First-principles data

* amorphous InGaZnO4 of low density (4.75 g/cm³), Ga atom (bonded to 5 O at 1.88 to 2.03 Å), defect-free, quenched sample 3: r2SCAN with semicore states (remark: such values missed their lab check; a learned potential made the glass) quadrupole coupling C_Q of ⁷¹Ga -15.7 MHz